First-principles data

Crystal	Space group	Theory	Result
Pd2La5As	I4/mcm	r²SCAN	plasma frequency 2.10 eV; rms Fermi velocity 2.12 ×10⁵ m/s; resistivity times mean free path 26.4 ×10⁻¹⁶ Ω m²; lowest plasma frequency 1.56 eV; highest plasma frequency 2.32 eV; resistivity times mean free path along best axis 22.1 ×10⁻¹⁶ Ω m²
AlMnLiH6	P2_1/c	r²SCAN	electrons per atom (filled shells, Mn 3d) 6.1; band centre from the valence band top (filled shells, Mn 3d) -1.58 eV; electrons per atom (filled shells, Al 3p) 1.9; band centre from the valence band top (filled shells, Al 3p) -5.14 eV; electrons per atom (filled shells, H 1s) 1.2; band centre from the valence band top (filled shells, H 1s) -4.74 eV